* B20 MnSi(001) slab, thickness t = 9.0 Å: LDA calculated bandgap energy 0.0 eV; vs measured: bulk MnSi (P213): band gap = 0 eV (a metal, no gap)
* ordered Hf0.25Zr0.75O2 in C2/m, monoclinic: AM05 mean atomic volume 13 Å³/atom
* Ni3Al4(001) slab in C2/m, monoclinic, thickness t = 13.7 Å: EAM (force field) surface formation energy 1.6 J/m2
* 4H-Ag in P63/mmc: PBE density of states N(E) averaged over approximately E_F ± 0.4 eV 0.277 states/eV per atom
* Mn2CoNi in P4/mmm: BLYP density of states N(E) averaged over approximately E_F ± 0.2 eV 0.846 states/eV per atom, Fermi velocity averaged over the Fermi surface 2.550 10⁵ m/s, spin polarisation of the electronic states near the Fermi level 41.74 %, largest single-site spin moment (m_max) 3.114 Bohr magnetons
* Sn4Ge5Si5 in P1, neutral Li interstitial, 28-atom cell, from the pure elements: PBEsol defect formation enthalpy ΔH_f 0.0 eV
* α-Ti(0001) slab, thickness t = 9.3 Å: PBEsol density of states N(E) averaged over approximately E_F ± 0.2 eV 1.729 states/eV per atom
* quartz (SiO2) in P3_221, trigonal, (0001) facet, thickness t = 9.1 Å: SevenNet-l3i5 (machine-learned potential) surface formation energy 2.2 J/m2; vs measured: SiO2 (quartz, P3121): mean surface energy = 0.78 J/m² (powder)
* CrSiTe3 in R-3, rhombohedral: rev-vdW-DF2 CBM effective mass 0.97 mₑ
* Co2RhIr in Pmm2: PBE (remark: doubtful) total magnetic moment per atom 0.9 μB/atom
* CoNiSi4 in Pmmn, orthorhombic: PBEsol density of states N(E) averaged over approximately E_F ± 0.4 eV 0.191 states/eV per atom
* hexagonal LaCl3 in P63/m, S substituting for Cl, 1 in 18: PBE substitution energy E_sub 2.8 eV
* Sn2Si3CGe4 in Imm2, orthorhombic: AM05 (remark: doubtful: it includes the strain energy of another functional's geometry) formation energy per atom 0.3 eV/atom
* BaThTe4(110) slab in C2/m, monoclinic, thickness t = 17.1 Å: r2SCAN E_vac − E_CBM 4.7 eV
* CoMnAs2 in Pmn2_1, orthorhombic: LDA total magnetic moment per atom 0.3 μB/atom
* CoRhAl in P3m1, trigonal: PBEsol calculated bandgap energy 0.0 eV